Calculated properties

- tetragonal B2Co2Er (I4/mmm, tetragonal): r2SCAN volume-normalized absorption cross section of a small nanosphere in water (400–700 nm) 20 μm²/μm³, volume-normalized absorption cross section of a small nanosphere in water (700–1350 nm) 6.5 μm²/μm³